Calculated properties

4H-SiC, interstitial P, 4H, q = +1, n_def = 1×10²⁰ cm⁻³, without phonon-carrier scattering, isotropic average; r2SCAN + T-matrix and Boltzmann transport (remark: this method missed its lab check on dopants that give free carriers; the defect's scattering is probably a little low); relative decrease in lattice thermal conductivity κL at 300 K 63 %; extra thermal resistivity at T = 300 K 4.0 m K/kW